Simulation summary

LaNi₂Al₃ (P6/mmm, No. 191)
functional: PET-OMAD-S (machine-learned potential)
elastic constant C44: 62.50 GPa
Poisson's ratio from the Hill-averaged bulk and shear moduli: 0.264
longitudinal sound velocity vl (polycrystalline): 5.532 km/s
polycrystalline transverse sound velocity: 3.131 km/s
elastic-constant Debye temperature TD: 407.0 K

MgLaCuZn (F4̄3m, No. 216)
functional: DFT (PBEsol)
elastic constant C44: 25.60 GPa
directionally averaged bare plasma frequency: 3.337 eV
direction-averaged resistivity scaling figure of merit (ρ0λ): 21.11 10⁻¹⁶ Ω m²
Poisson's ratio from the Hill-averaged bulk and shear moduli: 0.320
longitudinal sound velocity vl (polycrystalline): 4.056 km/s
polycrystalline transverse sound velocity: 2.087 km/s

TiW₂Ir (P4₂/mmc, No. 131)
functional: PET-OMat-S (machine-learned potential)
elastic constant C44: 91.44 GPa
Poisson's ratio from the Hill-averaged bulk and shear moduli: 0.305
longitudinal sound velocity vl (polycrystalline): 5.083 km/s
polycrystalline transverse sound velocity: 2.692 km/s
elastic-constant Debye temperature TD: 357.7 K

Zn5Cu3 (P4/mmm)
functional: PET-OMAD-S (machine-learned potential)
remark: doubtful: it relaxed to a cell whose proportions differ from the given one's by over 8%
elastic constant C44: 71.85 GPa
Poisson's ratio from the Hill-averaged bulk and shear moduli: 0.310
longitudinal sound velocity vl (polycrystalline): 4.589 km/s
polycrystalline transverse sound velocity: 2.409 km/s
elastic-constant Debye temperature TD: 344.2 K

Ga₂Al₂BP₅ (R3m, No. 160)
functional: PET-OMAD-S (machine-learned potential)
elastic constant C44: 43.17 GPa
Poisson's ratio from the Hill-averaged bulk and shear moduli: 0.271
Vickers hardness (empirical model): 7.275 GPa
longitudinal sound velocity vl (polycrystalline): 6.895 km/s
polycrystalline transverse sound velocity: 3.863 km/s
elastic-constant Debye temperature TD: 484.2 K

Mg₃HgS₂Te₂ (P3m1, No. 156)
functional: PET-OMat-S (machine-learned potential)
elastic constant C44: 12.46 GPa
Poisson's ratio from the Hill-averaged bulk and shear moduli: 0.344
longitudinal sound velocity vl (polycrystalline): 3.724 km/s
polycrystalline transverse sound velocity: 1.816 km/s
elastic-constant Debye temperature TD: 197.6 K

ScSb2 (I4/mcm)
functional: MACE-MPA-0 (machine-learned potential)
elastic constant C44: 28.77 GPa
Poisson's ratio from the Hill-averaged bulk and shear moduli: 0.341
longitudinal sound velocity vl (polycrystalline): 4.061 km/s
polycrystalline transverse sound velocity: 1.996 km/s
elastic-constant Debye temperature TD: 227.9 K

AgHfPd₂ (P4/mmm, No. 123)
functional: MACE-MPA-0 (machine-learned potential)
elastic constant C44: 57.56 GPa
Poisson's ratio from the Hill-averaged bulk and shear moduli: 0.346

Ca₂Zn₂SiAl (P6̄m2, No. 187)
functional: PET-OMAD-S (machine-learned potential)
elastic constant C44: 38.00 GPa
Poisson's ratio from the Hill-averaged bulk and shear moduli: 0.238
longitudinal sound velocity vl (polycrystalline): 4.927 km/s
polycrystalline transverse sound velocity: 2.890 km/s
elastic-constant Debye temperature TD: 345.7 K

SrAcInO₄ (I4mm, No. 107)
functional: SevenNet-0+D3(BJ) (machine-learned potential)
elastic constant C44: 49.00 GPa
Poisson's ratio from the Hill-averaged bulk and shear moduli: 0.306
longitudinal sound velocity vl (polycrystalline): 5.166 km/s
polycrystalline transverse sound velocity: 2.734 km/s
elastic-constant Debye temperature TD: 363.5 K

Mo2Ag2Cu (I4mm)
functional: EAM (force field)
remark: doubtful: it relaxed to a cell whose proportions differ from the given one's by over 8%
elastic constant C44: 60.11 GPa
Poisson's ratio from the Hill-averaged bulk and shear moduli: 0.364
longitudinal sound velocity vl (polycrystalline): 4.238 km/s
polycrystalline transverse sound velocity: 1.960 km/s
elastic-constant Debye temperature TD: 258.5 K

Ta₂WMoP₄ (P6̄m2, No. 187)
functional: SevenNet-l3i5 (machine-learned potential)
elastic constant C44: 144.3 GPa
Poisson's ratio from the Hill-averaged bulk and shear moduli: 0.315
longitudinal sound velocity vl (polycrystalline): 6.124 km/s
polycrystalline transverse sound velocity: 3.183 km/s
elastic-constant Debye temperature TD: 426.5 K

Ga₃AlAs₃Sb (R3m, No. 160)
functional: PET-OMat-S+D3(BJ) (machine-learned potential)
elastic constant C44: 31.37 GPa
Poisson's ratio from the Hill-averaged bulk and shear moduli: 0.257
Vickers hardness (empirical model): 5.428 GPa
longitudinal sound velocity vl (polycrystalline): 4.701 km/s
polycrystalline transverse sound velocity: 2.690 km/s
elastic-constant Debye temperature TD: 307.0 K

Al2S2Te (I41md)
functional: PET-MAD-S 1.6 (machine-learned potential)
elastic constant C44: 25.15 GPa
Poisson's ratio from the Hill-averaged bulk and shear moduli: 0.201
longitudinal sound velocity vl (polycrystalline): 4.480 km/s
polycrystalline transverse sound velocity: 2.741 km/s
elastic-constant Debye temperature TD: 305.1 K

CdZnSn₂As₄ (I4̄, No. 82)
functional: DFT (PBEsol)
elastic constant C44: 37.05 GPa
Poisson's ratio from the Hill-averaged bulk and shear moduli: 0.294
longitudinal sound velocity vl (polycrystalline): 4.105 km/s
polycrystalline transverse sound velocity: 2.217 km/s
elastic-constant Debye temperature TD: 247.3 K

SrMgPdGe₂ (I4̄m2, No. 119)
functional: PET-MAD-S 1.6 (machine-learned potential)
elastic constant C44: 47.04 GPa
Poisson's ratio from the Hill-averaged bulk and shear moduli: 0.263
longitudinal sound velocity vl (polycrystalline): 4.452 km/s
polycrystalline transverse sound velocity: 2.525 km/s
elastic-constant Debye temperature TD: 303.6 K

YHfGe (P4/nmm, No. 129)
functional: PET-OMAD-S (machine-learned potential)
elastic constant C44: 45.88 GPa
Poisson's ratio from the Hill-averaged bulk and shear moduli: 0.270
longitudinal sound velocity vl (polycrystalline): 4.158 km/s
polycrystalline transverse sound velocity: 2.334 km/s
elastic-constant Debye temperature TD: 275.7 K

MgZn₄Se₂Te₃ (R3m, No. 160)
functional: PET-OMat-S (machine-learned potential)
elastic constant C44: 16.53 GPa
Poisson's ratio from the Hill-averaged bulk and shear moduli: 0.299
longitudinal sound velocity vl (polycrystalline): 3.771 km/s
polycrystalline transverse sound velocity: 2.018 km/s
elastic-constant Debye temperature TD: 220.8 K

CsMgAs (P4/nmm, No. 129)
functional: PET-OMAD-S (machine-learned potential)
elastic constant C44: 12.01 GPa
Poisson's ratio from the Hill-averaged bulk and shear moduli: 0.214
longitudinal sound velocity vl (polycrystalline): 3.152 km/s
polycrystalline transverse sound velocity: 1.901 km/s
elastic-constant Debye temperature TD: 201.5 K

defect chalcopyrite HgAl₂Se₄
functional: DFT (PBEsol)
elastic constant C44: 29.63 GPa
maximum zone-centre vibrational frequency of the computational cell: 372.4 1/cm
Poisson's ratio from the Hill-averaged bulk and shear moduli: 0.267
longitudinal sound velocity vl (polycrystalline): 3.451 km/s
polycrystalline transverse sound velocity: 1.946 km/s
elastic-constant Debye temperature TD: 219.4 K

SrAgCuZn (R3m, No. 160)
functional: PET-OMAD-S (machine-learned potential)
elastic constant C44: 13.65 GPa
Poisson's ratio from the Hill-averaged bulk and shear moduli: 0.298
longitudinal sound velocity vl (polycrystalline): 3.425 km/s
polycrystalline transverse sound velocity: 1.835 km/s
elastic-constant Debye temperature TD: 218.3 K

Cu₂ZnZrSe₄ (I4̄2m, No. 121)
functional: MACE-MPA-0 (machine-learned potential)
elastic constant C44: 8.41 GPa
Poisson's ratio from the Hill-averaged bulk and shear moduli: 0.419
longitudinal sound velocity vl (polycrystalline): 3.634 km/s
polycrystalline transverse sound velocity: 1.357 km/s
elastic-constant Debye temperature TD: 159.2 K

NbV₂Au₃ (P4/mmm, No. 123)
functional: MACE-MPA-0 (machine-learned potential)
elastic constant C44: 100.5 GPa
Poisson's ratio from the Hill-averaged bulk and shear moduli: 0.329
longitudinal sound velocity vl (polycrystalline): 4.326 km/s
polycrystalline transverse sound velocity: 2.185 km/s
elastic-constant Debye temperature TD: 286.6 K

CaCo₃SnGe (P6̄m2, No. 187)
functional: PET-OMat-S (machine-learned potential)
elastic constant C44: 74.63 GPa
Poisson's ratio from the Hill-averaged bulk and shear moduli: 0.271
longitudinal sound velocity vl (polycrystalline): 5.197 km/s
polycrystalline transverse sound velocity: 2.915 km/s
elastic-constant Debye temperature TD: 380.2 K

InNiSb (F4̄3m, No. 216)
functional: DFT-LDA
elastic constant C44: 31.23 GPa
Poisson's ratio from the Hill-averaged bulk and shear moduli: 0.343
longitudinal sound velocity vl (polycrystalline): 4.264 km/s
polycrystalline transverse sound velocity: 2.087 km/s
elastic-constant Debye temperature TD: 260.2 K

Sc₂GaAlN₄ (P4/mmm, No. 123)
functional: PET-OMat-S+D3(BJ) (machine-learned potential)
elastic constant C44: 157.7 GPa
Poisson's ratio from the Hill-averaged bulk and shear moduli: 0.203
longitudinal sound velocity vl (polycrystalline): 9.203 km/s
polycrystalline transverse sound velocity: 5.618 km/s
elastic-constant Debye temperature TD: 850.4 K

B₇P₄Sb₃ (R3m, No. 160)
functional: PET-OMAD-S (machine-learned potential)
elastic constant C44: 84.23 GPa
Poisson's ratio from the Hill-averaged bulk and shear moduli: 0.210
Vickers hardness (empirical model): 14.39 GPa
longitudinal sound velocity vl (polycrystalline): 7.398 km/s
polycrystalline transverse sound velocity: 4.483 km/s
elastic-constant Debye temperature TD: 610.1 K

RbNa4AuP2 (R-3m)
functional: PET-MAD-S 1.6+D3(BJ) (machine-learned potential)
elastic constant C44: 7.79 GPa
Poisson's ratio from the Hill-averaged bulk and shear moduli: 0.255
longitudinal sound velocity vl (polycrystalline): 3.339 km/s
polycrystalline transverse sound velocity: 1.915 km/s
elastic-constant Debye temperature TD: 217.3 K

InAl₂CNO (R3̄m, No. 166)
functional: DFT (PBEsol)
elastic constant C44: 88.07 GPa
Poisson's ratio from the Hill-averaged bulk and shear moduli: 0.271
longitudinal sound velocity vl (polycrystalline): 7.659 km/s
polycrystalline transverse sound velocity: 4.292 km/s
elastic-constant Debye temperature TD: 628.5 K

SrRh₃Ga₂ (P6/mmm, No. 191)
functional: PET-OMat-S (machine-learned potential)
elastic constant C44: 65.66 GPa
Poisson's ratio from the Hill-averaged bulk and shear moduli: 0.286
longitudinal sound velocity vl (polycrystalline): 4.873 km/s
polycrystalline transverse sound velocity: 2.668 km/s
elastic-constant Debye temperature TD: 337.0 K

Mg4PtCu (I422)
functional: PET-OMat-S (machine-learned potential)
elastic constant C44: 31.91 GPa
Poisson's ratio from the Hill-averaged bulk and shear moduli: 0.317

In₃P₂Sb (P3m1, No. 156)
functional: DFT (PBEsol)
elastic constant C44: 22.58 GPa
Poisson's ratio from the Hill-averaged bulk and shear moduli: 0.304
Vickers hardness (empirical model): 3.790 GPa
longitudinal sound velocity vl (polycrystalline): 4.157 km/s
polycrystalline transverse sound velocity: 2.204 km/s
elastic-constant Debye temperature TD: 240.7 K